Pd on Hf's site in monoclinic HfO2 in P21/c (charge -3, spin 1/2, about C1 symmetry, nucleus: Pd with 4 O at 2.09 to 2.26 Å, part of the defect and with the most spin) was studied in DFT-HSE06 (remark: transition-metal guests' couplings missed their lab check; the orbital term is left out, and may be large), where its principal ¹⁰⁵Pd hyperfine value (smallest in size) equals 93.4 MHz, its principal ¹⁰⁵Pd hyperfine value (middle in size) equals 104 MHz, its principal ¹⁰⁵Pd hyperfine value (largest in size) equals 231 MHz and its core-polarization part of the isotropic ¹⁰⁵Pd hyperfine coupling equals 27.6 MHz.